Simulation summary

With HSE06, we obtain for a neutral chlorine vacancy in Cs2PtCl2Br2 (Pmm2) (28-atom cell) an average nearest-neighbor outward relaxation at the defect site of 0.109 Å and a maximum atomic displacement in the host lattice of 0.259 Å.
Calculations on MnCoGe (10-10) (P63/mmc) (13.9 Å film) with LDA yield an average DOS within approximately ±0.2 eV of the Fermi level of 0.885 states/eV per atom, a spin polarization ratio near the Fermi energy of -14.40 % and a largest single-site spin moment (m_max) of 2.639 Bohr magnetons.